{"formula": "In2GaAlN4", "sg": "P3m1", "case": "pressure: 3 GPa", "xc": "DFT (PBE)", "volume [Å³ per atom]": 13.3}
{"formula": "B8N7P", "sg": "Cm", "xc": "DFT (PBE)", "volume [Å³ per atom]": 6.6}
{"formula": "ZnAl2SnN4", "sg": "Pm", "xc": "DFT (PBE)", "hole mass (harmonic mean over directions) [m_e]": 0.510}
{"formula": "SrCaSTe", "sg": "R3m", "case": "+2% strain along the [0001] axis, no transverse cell relaxation", "xc": "HSE06@PBE", "calculated smallest direct gap [eV]": 3.083}
{"formula": "Ta3Si5", "sg": "P4/mmm", "xc": "MS2", "calculated band gap [eV]": 0.00}
{"formula": "ZrSnSe4", "case": "nanosheet, -2.4% in-plane biaxial strain", "xc": "r2SCAN meta-GGA", "work function [eV]": 5.98}
{"formula": "FeCoV2O6", "sg": "P-1", "xc": "PBE+U", "volume [Å³ per atom]": 11.7}
{"formula": "Ta2N", "sg": "I41/amd", "xc": "SevenNet-l3i5 (machine-learned potential)", "energy of formation [eV per atom]": -0.85, "experiment": "Ta2N (hexagonal): formation enthalpy = -272.4 kJ/mol (298 K)"}
{"formula": "NbMoV2Se8", "sg": "Pmmm", "xc": "DFT (PBE)", "density of states within about 0.4 eV of the Fermi level [states/eV per atom]": 0.788, "spin polarisation near the Fermi level [%]": 18.65}
{"formula": "Ni4GeSi3", "sg": "P21", "case": "at 6 GPa", "xc": "r2SCAN meta-GGA", "density of states within about 0.4 eV of the Fermi level [states/eV per atom]": 0.259}
{"formula": "InYAl2N4", "sg": "Pm", "xc": "DFT (PBE)", "hole mass (harmonic mean over directions) [m_e]": 1.365}
{"formula": "Sn3SiGe2", "sg": "Imm2", "case": "(001) biaxial strain, ε = +1%", "xc": "DFT (PBEsol)", "energy relative to the unstrained cell [meV/atom]": 1.317, "mean in-plane stress, positive in tension [GPa]": 0.835}